{"compound": "amorphous Si50Ge12Se38", "method": "r²SCAN with HSE06's shift", "remark": "a learned potential made the glass", "real part of the refractive index at 1550 nm": 3.008}
{"compound": "a-Ge–Si–S (29 at.% Ge, 12 at.% Si and 59 at.% S)", "method": "DFT (r2SCAN)", "remark": "a learned potential made the glass", "DC dielectric constant": 10.6}
{"compound": "amorphous Si54La34P12 oxide", "method": "r²SCAN+rVV10", "remark": "a learned potential made the glass", "density ρ [g/cc]": 3.860, "E [GPa]": 67.7, "average cation coordination number": 5.12, "average bond length [Å]": 2.054, "formation energy relative to the pure elements [eV/atom]": -3.21}
{"compound": "a-SiBPOx (Si:B:P = 68:20:12)", "method": "r²SCAN with HSE06's shift", "remark": "a learned potential made the glass", "calculated Tauc band gap [eV]": 8.03, "real part of the refractive index at 633 nm": 1.466}
{"compound": "amorphous Sb27Te73", "method": "r²SCAN with HSE06's shift", "remark": "a learned potential made the glass; this method failed a lab check: Tauc gap, between like materials", "calculated Tauc band gap [eV]": 0.608}
{"compound": "a-BSiPOx (B:Si:P = 45:32:23)", "method": "DFT (r2SCAN)", "remark": "a learned potential made the glass", "DC dielectric constant": 3.85}
{"compound": "amorphous Hf67Sr22Ti11 oxide", "method": "r²SCAN with HSE06's shift", "remark": "a learned potential made the glass", "calculated Tauc band gap [eV]": 4.54, "real part of the refractive index at 633 nm": 2.027}
{"compound": "amorphous hafnium silicon oxide (Si/(Hf+Si) = 0.45)", "method": "r²SCAN+rVV10", "remark": "a learned potential made the glass", "density ρ [g/cc]": 5.913, "E [GPa]": 95.1, "average cation coordination number": 5.09, "average bond length [Å]": 1.926, "formation energy relative to the pure elements [eV/atom]": -3.33}
{"compound": "amorphous hafnium silicon zirconium oxide (Si/(Hf+Si+Zr) = 0.24, Zr/(Hf+Si+Zr) = 0.05)", "method": "r²SCAN with HSE06's shift", "remark": "a learned potential made the glass", "calculated Tauc band gap [eV]": 5.65, "real part of the refractive index at 633 nm": 1.943}
{"compound": "a-TiHfSrTaOx (Ti:Hf:Sr:Ta = 59:21:13:7)", "method": "r²SCAN with HSE06's shift", "remark": "a learned potential made the glass", "calculated Tauc band gap [eV]": 4.32, "real part of the refractive index at 633 nm": 2.172}
{"compound": "amorphous Ta38Zr33Ti29 oxide", "method": "r²SCAN+rVV10", "remark": "a learned potential made the glass", "density ρ [g/cc]": 6.248, "E [GPa]": 114, "average cation coordination number": 6.04, "average bond length [Å]": 2.028, "formation energy relative to the pure elements [eV/atom]": -3.29}
{"compound": "a-GePbOx (Ge:Pb = 80:20)", "method": "r²SCAN+rVV10", "remark": "a learned potential made the glass", "density ρ [g/cc]": 4.997, "E [GPa]": 46.3, "average cation coordination number": 4.38, "average bond length [Å]": 1.937, "formation energy relative to the pure elements [eV/atom]": -1.69}